[r2SCAN] scheelite-type NaBiW2O8 (space group No. 82): ΔH_f = -2.16 eV/atom
[Boltzmann equation in r2SCAN] IrPS (space group No. 31), temperature: 300: orientationally averaged κ_lat at room temperature from r2SCAN = 52.9 W/(m K), r2SCAN BTE phonon thermal conductivity κ_ph in the direction of poorest heat conduction at room temperature = 42.11 W/(m K), r2SCAN Boltzmann-transport lattice thermal conductivity anisotropy (highest/lowest direction) at room temperature = 1.69, mean relative phonon linewidth at room temperature (BTE, r2SCAN) = 0.25 %, off-diagonal fraction κ_OD/κ_L at room temperature (BTE, r2SCAN) = 0.06 %